{"formula": "Ba₄CaZn", "sg": "P4/mmm", "xc": "AM05", "V/N [Å^3/atom]": 42.3}
{"formula": "Ti₅Ta", "sg": "P2/m", "xc": "DFT-r2SCAN", "V/N [Å^3/atom]": 17.5}